Computed values

crystal & space group & case & theory & remark & electron affinity [eV] \\
\hline
(100) YMoO$_{3}$ surface & #62 & 5.9 Å film & r2SCAN meta-GGA & not the ground state; doubtful: the cell's symmetry or starting geometry may have kept it from a lower structure & 3.4 \\